* W₂O₂Cl₅F in C2/m: MACE-MPA-0 (machine-learned potential) (remark: doubtful: it includes the strain energy of another functional's geometry) WOF₃–WOCl₃ mixing energy (Cmcm endmembers as reference) -34.23 meV per atom